| formula | space group | functional | result |
|---|---|---|---|
| Al$_2$Sn$_2$Se$_5$ | C2/m, no. 12 | r2SCAN+rVV10 | energy above hull 134 meV/atom; cohesive energy 3.74 eV/atom; density 4.35 g/cm³; formation energy with spin-orbit coupling -0.630 eV/atom |
| Ba$_5$B$_4$O$_{10}$F$_2$ | C2/c, no. 15 | r²SCAN | mean Bader basin volume (Ba) 23.9 Å³; mean Bader basin volume (B) 1.6 Å³; mean Bader basin volume (O) 16.0 Å³; mean Bader basin volume (F) 14.9 Å³ |
| Zr$_2$ON$_2$ | I4/mmm, no. 139 | r²SCAN | volume 17.8 Å³ per atom |
| La$_5$Ru$_2$Ag$_2$ | Cmce, no. 64 | r²SCAN | electrons per atom (filled shells, La 5d) 2.2; band centre from the Fermi level (filled shells, La 5d) -1.87 eV; electrons per atom (filled shells, La 4f) 0.2; band centre from the Fermi level (filled shells, La 4f) -1.59 eV; electrons per atom (filled shells, Ru 4d) 7.4; band centre from the Fermi level (filled shells, Ru 4d) -1.94 eV |
| VRuRh | P6$_3$/mmc, no. 194 | r²SCAN | interband ε2 (3 eV) 33; interband ε2 (5 eV) 8.6 |
| Y$_3$Ni$_3$Si | C2/m, no. 12 | r²SCAN | interband ε2 (0.5 eV) 65; interband ε2 (0.75 eV) 46; interband ε2 (1 eV) 32; interband ε2 (1.25 eV) 26; interband ε2 (1.5 eV) 24; interband ε2 (2 eV) 17 |
| MgNi2Al9 | I41/amd | r²SCAN | interband ε2 (0.5 eV) 145; interband ε2 (0.75 eV) 117; interband ε2 (1 eV) 83; interband ε2 (1.25 eV) 62; interband ε2 (1.5 eV) 52; interband ε2 (2 eV) 34 |
| A-site-ordered perovskite YbCu$_3$Mn$_4$O$_{12}$ | - | r2SCAN+U | interband ε2 (3 eV) 5.6; interband ε2 (5 eV) 6.1 |